First-principles data

| Formula | Space group | Case | Functional | Remark | Result |
|---|---|---|---|---|---|
| Ir₂O₂F₃ | - | film, in (001) orientation,, approximately 11 Å thick, indexed in the ordered unit cell, with Cl on the outermost F sites | GAM | - | spin polarization near EF -8.07 %; maximum local spin moment 0.905 Bohr magnetons |
| (110) Ni₂PtFe₃ surface | P4/mmm, tetragonal | 3.6 Å thick film | hybrid DFT (HSE06) | doubtful | spin polarization near EF -15.71 % |